1. MgTaPtAu (I-4m2): DFT-PBEsol density of states within about 0.4 eV of the Fermi level 0.575 states/eV per atom
2. Re4S2Se5Te (P3m1): DFT (LDA) density of states within about 0.4 eV of the Fermi level 0.883 states/eV per atom, largest spin moment on one atom 0.000 μB
3. BaPb3 (R-3m): DFT (r2SCAN) density of states within about 0.4 eV of the Fermi level 0.484 states/eV per atom
4. ZrMo2SnS8 (P2/m), at 4 GPa: rev-vdW-DF2 density of states within about 0.4 eV of the Fermi level 0.327 states/eV per atom